{"formula": "OH-terminated m-HfO2(001) (7.6 bridging OH nm⁻²)", "case": "surface Hf atom (bonded to 6 O, and to Cl of the adsorbate; 1.2 Å below the adsorbate-free surface's top heavy atom) beside intact adsorbed Cl2, coverage 0.95 per nm²", "xc": "PBEsol ΔSCF on r²SCAN+rVV10 geometries", "remark": "its lab check passed, but had no case like this; its calibration, in a metal, may not carry over; less sure for a transition metal in a compound", "core-level Hf 4f7/2 binding energy (from the vacuum level of the adsorbate-free surface, calibrated to one measured line) [eV]": 21.07}
{"formula": "a-InGaZnO4 model prepared by cooling at 3 K/ps", "case": "O atom (bonded to 2 Ga and 1 Zn at 1.85 to 1.96 Å), defect-free, quenched sample 6", "xc": "r2SCAN", "remark": "such values missed their lab check; a learned potential made the glass", "quadrupole coupling C_Q of ¹⁷O [MHz]": 4.82, "field-gradient asymmetry η": 0.77}
{"formula": "gaseous VMe4", "case": "name: tetramethylvanadium", "xc": "binary-encounter-Bethe (BEB) theory on Hartree-Fock orbitals with an ωB97M-V threshold", "remark": "not checked against measurements", "electron-impact ionization rate coefficient (Maxwellian electrons, kT = 2 eV) [m³/s]": 3.9e-16}
{"formula": "SiH4* → SiH3* + H* on Ru(0001) precovered with 11.8 F/nm²", "case": "1.02 nm² cell", "xc": "r²SCAN+rVV10//rev-vdW-DF2", "remark": "the same calculation in rev-vdW-DF2 missed its lab check on clean surfaces' barriers; the barrier may be too high, as the path starts above the reactants' lowest state; the layer rearranges into a higher form than its reference, and a lower one may exist; a lower path, on which other bonds change too, may exist; the barrier may be too low, as DFT didn't follow the whole path; any barrier to entering the layer is left out", "energy of the transition state relative to the gas-phase reactant [eV]": -0.49}
{"formula": "NbAl3", "sg": "I4/mmm, No. 139", "case": "interstitial P, most stable site, P next to 5 Al and 3 Nb, host Al displaced off the lattice sites, P taken from P2 gas", "xc": "r2SCAN", "remark": "not checked against measurements", "solution energy (without zero-point energy) [eV]": 3.19, "solution energy (with zero-point energy) [eV]": 3.24}
{"formula": "normal Si–O bond near the SiO2/GaN interface on the (1-100) face", "case": "1.3 Å into the amorphous SiO2 from interface 1, total charge 0, reaction: Si-O + HF → Si-F + H-O", "xc": "r²SCAN+rVV10", "remark": "one path at one site in one model; not checked against measurements", "energy of the initial state relative to the neutral site alone and HF in the gas [eV]": -0.21, "energy of the transition state relative to the neutral site alone and HF in the gas [eV]": 1.43, "energy of the final state relative to the neutral site alone and HF in the gas [eV]": 0.67}
{"formula": "isolated Cl adatom on Pd(111)", "xc": "transition-state theory on PBEsol", "remark": "the same calculation in r2SCAN+rVV10 missed its lab check on barriers", "rate per path of hopping in the easiest direction (25 °C) [s⁻¹]": 8.1e+08, "rate per path of hopping in the easiest direction (100 °C) [s⁻¹]": 4.4e+09, "rate per path of hopping in the easiest direction (250 °C) [s⁻¹]": 3e+10, "rate per path of hopping in the easiest direction (400 °C) [s⁻¹]": 8.6e+10}
{"formula": "amorphous SiO2 with a surface OH density of 4.1 nm⁻²", "case": "surface O atom (bonded to Si, and to B of the adsorbate; 0.5 Å below the adsorbate-free surface's top heavy atom; one of 2 alike) beside the adsorbed product of the step O-H* + O-B(OH)2* → (O)2B(OH)* + H2O (earlier: BCl3 binds at O-H and loses Cl as HCl, then H2O replaces the grafted group's Cl with OH, releasing HCl (twice)), coverage 0.69 per nm²", "xc": "r²SCAN ΔSCF on r²SCAN+rVV10 geometries", "remark": "its lab check passed, but had no case like this; one small patch, and a learned potential made the glass; the surface is metastable, as it has a lower form; the product may have lower forms", "core-level O 1s binding energy (from the vacuum level of the adsorbate-free surface, calibrated to one measured line) [eV]": 538.58, "core-level O 1s binding-energy shift (relative to the substrate's own line) [eV]": 0.37, "initial-state part of the O 1s shift (relative to the substrate's own line) [eV]": 0.00, "final-state (screening) part of the O 1s shift (relative to the substrate's own line) [eV]": 0.37}
{"formula": "CCHCHCHCCHCHC* → CHCHCHC* + CCHCHC* on Rh(111) precovered with 6.0 O atoms/nm²", "case": "1.01 nm² cell", "xc": "harmonic transition-state theory on rev-vdW-DF2", "remark": "this method missed its lab check on clean surfaces' barriers; the layer rearranges into a higher form than its reference, and a lower one may exist", "log10 of the forward rate constant in s⁻¹ (200 °C)": 1.3, "log10 of the forward rate constant in s⁻¹ (300 °C)": 3.4, "log10 of the forward rate constant in s⁻¹ (400 °C)": 4.9}
{"formula": "GaP (F-43m) with a substitutional tin concentration of 1.5×10²¹ cm⁻³ (6.25% of the gallium sublattice)", "case": "periodic array of neutral dopants, at the undoped r2SCAN lattice, no spin-orbit coupling", "xc": "HSE06 on r²SCAN geometries", "remark": "not checked against measurements", "energy of the conduction valley at L relative to the band edge (undoped host) [eV]": 0.238, "change on doping in the energy of the conduction valley at L relative to the band edge [eV]": 0.036, "energy of the conduction valley at Γ relative to the band edge (undoped host) [eV]": 0.505, "change on doping in the energy of the conduction valley at Γ relative to the band edge [eV]": 0.042}
{"formula": "amorphous Ga2O3", "case": "O atom (bonded to 3 Ga; 2.75 Å from the defect) at an O vacancy with one H 3.0 Å away (charge -1; as H on metal; the missing O was bonded to 3 Ga; the metals nearest to the vacant site are Ga at 1.5 Å, Ga at 1.8 Å, Ga at 2.3 Å, Ga at 3.2 Å and Ga at 3.5 Å)", "xc": "HSE06 on r²SCAN geometries", "remark": "such values missed their lab check; a learned potential made the glass; metals trap two of the electrons", "quadrupole coupling C_Q of ¹⁷O [MHz]": 6.31}
{"formula": "bare monoclinic ZrO2(-111)", "case": "C atom (bonded to 3 H and Ga, and to Zr of the surface) of intact adsorbed GaMe3, coverage 0.75 per nm²", "xc": "r²SCAN on r²SCAN+rVV10 geometries", "Bader charge of C (ground state) [e]": -0.55, "Bader charge of C (with the core hole, counting its charge) [e]": -1.29, "adsorbate's gain of Bader electrons with the core hole (which overstates the charge transfer)": 0.15}
{"formula": "bare TiN(100)", "case": "ordered monolayer of the alcohol C12H26O (R-OH → RO* + ½ H2, R = dodecyl), 4.48 molecules per nm², 2 per cell", "xc": "rev-vdW-DF2", "number of gauche bonds in the tails [per cell]": 0, "mean number of bonds to the surface [per molecule]": 1, "mean bond length from the molecule's O to the surface's Ti [Å]": 1.83}
{"formula": "corundum (Al2O3)", "case": "defect pair of Ca on the Al site and Y on the Al site, charge 0, spin 1/2, about C1 symmetry, nucleus: O with 2 Al at 1.84 to 1.91 Å, 1 Y at 2.10 Å and 1 Ca at 2.23 Å, 2.26 Å from the atom with the most spin", "xc": "HSE06", "isotropic ¹⁷O hyperfine coupling a [MHz]": -55.3, "axial ¹⁷O hyperfine coupling b (A∥ = a + 2b) [MHz]": -45.1, "net spin on the atom (in its Voronoi cell) [electrons]": 0.269, "net s spin on the atom (in its PAW sphere) [electrons]": 0.009, "net p spin on the atom (in its PAW sphere) [electrons]": 0.234}
{"formula": "In-Ga-Zn oxide (amorphous, 2:1:3 metal atomic ratio)", "case": "O atom (bonded to 1 In and 3 Zn; 3.21 Å from the defect) at an O vacancy (charge 0; the missing O was bonded to 2 In and 2 Zn; nearest metals In at 1.6 Å, Zn at 1.8 Å, In at 2.3 Å, Zn at 2.5 Å and Zn at 3.4 Å)", "xc": "r2SCAN", "remark": "not checked against measurements; a learned potential made the glass; with the core hole its sign may differ", "initial-state O 1s binding-energy shift (relative to its element's mean in the defect-free film) [eV]": -0.34, "initial-state O 1s binding-energy shift (relative to the same atom without the defect) [eV]": 0.07}
{"formula": "a regular Hf-O bond near the interface of orthorhombic Hf0.5Zr0.5O2(100) on amorphous SiO2", "case": "0.2 Å into the orthorhombic Hf0.5Zr0.5O2 from interface 1, total charge 0, reaction: among the atoms of Hf-O + HF, a step that breaks Zr-O, Hf-O, Hf-O, Hf-O, Si-O and F-H and forms Zr-O, Hf-O, Hf-O, Si-F and O-H", "xc": "HISS + transition-state theory with a kT/h prefactor", "remark": "one path at one site in one model; a more direct path may be much lower; an end point may not be fully relaxed; not checked against measurements", "log10 of the zero-point-corrected forward rate per second (at 125 °C)": -6.5, "log10 of the zero-point-corrected forward rate per second (at 400 °C)": 1.6}
{"formula": "h-BN", "case": "defect pair of Mg on the B site and interstitial H, at the measured lattice, charge +1, C1 but nearly Cs symmetry, atom: the defect's H, with 1 N and 1 Mg as neighbours", "xc": "r2SCAN", "on-site force constant (stiffest axis, with all other atoms held) [eV/Å²]": 40.9, "on-site force constant (middle axis, with all other atoms held) [eV/Å²]": 5.25, "on-site force constant (softest axis, with all other atoms held) [eV/Å²]": 3.26, "harmonic zero-point energy with H less that with D [meV]": 96}
{"formula": "F on O's site in amorphous In-Ga-Zn oxide (In:Ga:Zn = 5:1:6)", "case": "mean over sites", "xc": "HISS", "remark": "a learned potential made the glass; not checked against measurements; some of the neutral vacancies are shallow in r2SCAN, and may ionise in a larger cell", "Fermi level, counted upwards from the conduction band minimum, at which the ion takes two electrons and parts into a neutral O vacancy and a distant ion (charge +1) [eV]": 0.30}
{"formula": "amorphous indium-gallium oxide (2:1 In:Ga)", "case": "In atom (with a share of the trapped electrons; neighbours O at 2.12, 2.20 and 2.26 Å; nearest metal Ga at 2.88 Å; 1.81 Å from the defect) at an O vacancy (charge 0; the missing O was bonded to 2 In and 2 Ga; nearest metals In at 1.8 Å, Ga at 1.8 Å, In at 2.1 Å, Ga at 2.3 Å and Ga at 3.7 Å)", "xc": "r2SCAN", "remark": "not checked against measurements; a learned potential made the glass; with the core hole its sign may differ", "initial-state In 1s binding-energy shift (relative to its element's mean in the defect-free film) [eV]": 0.23, "initial-state In 1s binding-energy shift (relative to the same atom without the defect) [eV]": 0.67}
{"formula": "gaseous B(SiH3)", "case": "name: (silyl)boron", "xc": "binary-encounter-Bethe (BEB) theory on G0W0 levels//ωB97X-D3(BJ)", "remark": "this method missed its lab check; a structure keeps a stray imaginary mode", "peak total electron-impact ionization cross section [Å²]": 7.29}
{"formula": "Cu3Al", "sg": "Pmmn, No. 59", "case": "suspended 0.76 nm diameter [100]-oriented nanowire, with the a axis shorter than b, 16 atoms per repeat, as Al4Cu12", "xc": "r2SCAN", "share of the bulk's bonds lost in the ideal cut (bonds of up to 3.08 Å) [%]": 31, "share of undercoordinated atoms in the ideal cut [%]": 88}
{"formula": "solid Ti(C4H12AsClN2)(NMe2)Cl3 (C4H12AsClN2 has SMILES CN(C)[As](Cl)N(C)C)", "case": "molecular crystal, space group P21/c, 4 formula units per primitive cell", "xc": "r²SCAN+rVV10//rev-vdW-DF2", "remark": "the same calculation in rev-vdW-DF2 missed its lab check on differences between like compounds; melting and decomposition are ignored", "log10 of the vapor pressure in Pa (25 °C)": -6.0, "log10 of the vapor pressure in Pa (125 °C)": -0.4, "log10 of the vapor pressure in Pa (175 °C)": 1.5, "log10 of the vapor pressure in Pa (225 °C)": 3.0, "sublimation temperature at a vapor pressure of 1 Torr [K]": 468}
{"formula": "amorphous gallium-zinc oxide (1:1 Ga:Zn)", "case": "O atom (of a hydroxyl; neighbours Zn at 1.94 Å (which has 4 O), Zn at 2.08 Å (4 O), Zn at 2.20 Å (4 O); H at 0.968 Å; 0.97 Å from the defect) at interstitial H (charge +1; as a hydroxyl; nearest metals Zn at 2.3 Å, Zn at 2.4 Å, Zn at 2.4 Å, Zn at 2.6 Å and Ga at 3.6 Å)", "xc": "LAK on r²SCAN geometries", "remark": "such values missed their lab check; a learned potential made the glass", "quadrupole coupling C_Q of ¹⁷O [MHz]": -6.24, "field-gradient asymmetry η": 0.47}
{"formula": "niobium in place of an zirconium atom in amorphous Zr41Si11N48", "case": "mean over sites", "xc": "r2SCAN", "remark": "not checked against measurements; a learned potential made the glass; some hops don't start from their lowest state; the electronic state varies in some hops; sites were chosen for an easy hop of the host's atom", "barrier to hop into a neighbouring Zr vacancy [eV]": 2.06}